crystal  system  theory  remark  vacancy–Al distance (3 nearest Al atoms) [angstrom]  separation between the vacancy and its 4th closest Al atom [angstrom]
AlN  V_N, charge +1  PBEsol  a lower structure may have been missed; this charge state may not be the stable one  1.93  1.98